Cs5(O2)2(OH)3·H2O [P1] was studied in r2SCAN meta-GGA, where its mean atomic volume equals 19.3 A^3/atom.
Within r²SCAN+U+rVV10, CaY5CoI10 [No. 1] is found to have a density ρ of 4.85 g/cm3.